DFT-r2SCAN gives orthorhombic Ir3 Sb4 Sr2 (space group Fmmm) an imaginary part of the dielectric constant due to interband transitions at 0.5 eV of 9.7, an imaginary part of the dielectric constant due to interband transitions at 0.75 eV of 12, an imaginary part of the dielectric constant due to interband transitions at 1 eV of 12, an imaginary part of the dielectric constant due to interband transitions at 1.25 eV of 18, an imaginary part of the dielectric constant due to interband transitions at 1.5 eV of 17 and an imaginary part of the dielectric constant due to interband transitions at 2 eV of 19.
DFT-r2SCAN gives LaZn2Ga (space group P63/mmc) an imaginary part of the dielectric constant due to interband transitions at 0.5 eV of 24, an imaginary part of the dielectric constant due to interband transitions at 0.75 eV of 37, an imaginary part of the dielectric constant due to interband transitions at 1 eV of 39, an imaginary part of the dielectric constant due to interband transitions at 1.25 eV of 47, an imaginary part of the dielectric constant due to interband transitions at 1.5 eV of 44 and an imaginary part of the dielectric constant due to interband transitions at 2 eV of 22.
DFT-r2SCAN gives tetragonal Ba1 In1 Mg1 Sn2 (space group I-4m2) an imaginary part of the dielectric constant due to interband transitions at 0.5 eV of 30, an imaginary part of the dielectric constant due to interband transitions at 0.75 eV of 19, an imaginary part of the dielectric constant due to interband transitions at 1 eV of 18, an imaginary part of the dielectric constant due to interband transitions at 1.25 eV of 18, an imaginary part of the dielectric constant due to interband transitions at 1.5 eV of 17 and an imaginary part of the dielectric constant due to interband transitions at 2 eV of 25.
DFT-r2SCAN predicts that tetragonal Cu9 Ga1 Zn2 (space group P4/mmm) has an imaginary part of the dielectric constant due to interband transitions at 0.5 eV of 65, an imaginary part of the dielectric constant due to interband transitions at 0.75 eV of 20, an imaginary part of the dielectric constant due to interband transitions at 1 eV of 8.5, an imaginary part of the dielectric constant due to interband transitions at 1.25 eV of 4.6, an imaginary part of the dielectric constant due to interband transitions at 1.5 eV of 3.0 and an imaginary part of the dielectric constant due to interband transitions at 2 eV of 3.6.
DFT-r2SCAN predicts that hexagonal Mg1 Rh6 Si4 (space group P-6m2) has an imaginary part of the dielectric constant due to interband transitions at 3 eV of 12 and an imaginary part of the dielectric constant due to interband transitions at 5 eV of 10.
DFT-r2SCAN gives tetragonal Ga1 Sr2 Zn7 (space group P-4m2) an imaginary part of the dielectric constant due to interband transitions at 0.5 eV of 75, an imaginary part of the dielectric constant due to interband transitions at 0.75 eV of 31, an imaginary part of the dielectric constant due to interband transitions at 1 eV of 31, an imaginary part of the dielectric constant due to interband transitions at 1.25 eV of 26, an imaginary part of the dielectric constant due to interband transitions at 1.5 eV of 22 and an imaginary part of the dielectric constant due to interband transitions at 2 eV of 17.
DFT-r2SCAN predicts that SrPt2P2 (space group P4/nmm) has an imaginary part of the dielectric constant due to interband transitions at 3 eV of 7.2 and an imaginary part of the dielectric constant due to interband transitions at 5 eV of 7.0.
DFT-r2SCAN predicts that tetragonal In3 Mg12 Pd1 (space group P4/mmm) has an imaginary part of the dielectric constant due to interband transitions at 0.5 eV of 119, an imaginary part of the dielectric constant due to interband transitions at 0.75 eV of 77, an imaginary part of the dielectric constant due to interband transitions at 1 eV of 49, an imaginary part of the dielectric constant due to interband transitions at 1.25 eV of 43, an imaginary part of the dielectric constant due to interband transitions at 1.5 eV of 35 and an imaginary part of the dielectric constant due to interband transitions at 2 eV of 13.
DFT-r2SCAN predicts that monoclinic Au1 In1 La4 (space group P21/m) has an imaginary part of the dielectric constant due to interband transitions at 0.5 eV of 83, an imaginary part of the dielectric constant due to interband transitions at 0.75 eV of 52, an imaginary part of the dielectric constant due to interband transitions at 1 eV of 42, an imaginary part of the dielectric constant due to interband transitions at 1.25 eV of 37, an imaginary part of the dielectric constant due to interband transitions at 1.5 eV of 30 and an imaginary part of the dielectric constant due to interband transitions at 2 eV of 21.
DFT-r2SCAN predicts that tetragonal Cr1 Nb1 Pt2 (space group P4/mmm) has an imaginary part of the dielectric constant due to interband transitions at 3 eV of 29 and an imaginary part of the dielectric constant due to interband transitions at 5 eV of 9.6.
DFT-r2SCAN predicts that monoclinic Co1 Ge2 Ti2 (space group C2/m) has an imaginary part of the dielectric constant due to interband transitions at 0.5 eV of 50, an imaginary part of the dielectric constant due to interband transitions at 0.75 eV of 48, an imaginary part of the dielectric constant due to interband transitions at 1 eV of 32, an imaginary part of the dielectric constant due to interband transitions at 1.25 eV of 28, an imaginary part of the dielectric constant due to interband transitions at 1.5 eV of 26 and an imaginary part of the dielectric constant due to interband transitions at 2 eV of 20.
r²SCAN+rVV10 predicts that monoclinic Ge1 La6 Se5 (space group C2/m) has an imaginary part of the dielectric constant due to interband transitions at 0.5 eV of 8.4, an imaginary part of the dielectric constant due to interband transitions at 0.75 eV of 2.2, an imaginary part of the dielectric constant due to interband transitions at 1 eV of 1.2, an imaginary part of the dielectric constant due to interband transitions at 1.25 eV of 0.91, an imaginary part of the dielectric constant due to interband transitions at 1.5 eV of 1.2 and an imaginary part of the dielectric constant due to interband transitions at 2 eV of 5.2.